First-principles data

- TaPt9Ga2 (P4/mmm): r2SCAN meta-GGA Ga quadrupolar coupling constant CQ (absolute value) 2.28 MHz, highest-frequency Ga NQR line 1.14 MHz
- Pd8Ga2B (C2/m): r2SCAN meta-GGA B quadrupolar coupling constant CQ (absolute value) 1.22 MHz, highest-frequency B NQR line 0.631 MHz